First-principles data

PBEsol on HSE06 geometries run on diamond cubic silicon (No. 227), N–Ge complex (N_i–Ge_Si), charge 0, spin 1/2, about Cs symmetry, nucleus: Si with 4 Si at 2.33 to 2.36 Å, 3.73 Å from the atom with the most spin, mean of 2 alike (remark: the isotropic part lacks core polarization) finished: ²⁹Si isotropic hyperfine coupling constant = -15.9 MHz, b(²⁹Si) (A∥ = a + 2b) = -3.06 MHz
PBEsol on HSE06 geometries run on beta-silicon nitride, vacancy–O complex (Va_N–O_N), charge +1, spin 1/2, on the N site with 3 Si at a mean 1.73 Å and the N site with 3 Si at a mean 1.74 Å, about Cs symmetry, nucleus: Si with 3 N at 1.71 Å, 2.51 Å from the atom with the most spin (remark: this charge is never the stable one; the isotropic part lacks core polarization) finished: ²⁹Si isotropic hyperfine coupling constant = -260 MHz, b(²⁹Si) (A∥ = a + 2b) = -24.4 MHz
DD-PBE0 on HSE06 geometries run on 3C-silicon carbide (No. 216), N at an interstitial site, 3C polytype, charge +2, spin 1/2, about C2v symmetry, nucleus: Si with 3 C at 1.83 to 1.86 Å and 1 N at 1.85 Å, 1.85 Å from the atom with the most spin, mean of 2 alike (remark: the isotropic part lacks core polarization) finished: ²⁹Si isotropic hyperfine coupling constant = 9.16 MHz, b(²⁹Si) (A∥ = a + 2b) = -0.26 MHz